Computed values

the gas-phase reaction NiCl → Ni + Cl was studied in r2SCAN-D4//PBE0-D3(BJ) (remark: a ground state's spin is unsure), where its DH_298 (bond dissociation enthalpy) equals 371.8 kJ mol⁻¹.